crystal & space group & case & method & result \\
\hline
Ni$_8$Zr & I4/mmm & ferromagnetic & r2SCAN & unit cell dimension a 7.613 Å; unit-cell edge length c 3.592 Å; mass per unit volume 8.946 g cm⁻³; mean distance to the closest neighbouring atom 2.443 Å \\
ZnHg$_3$S$_2$Se$_2$ & Cmm2 & - & Stillinger-Weber (force field) & cell volume per atom 25 A^3/atom \\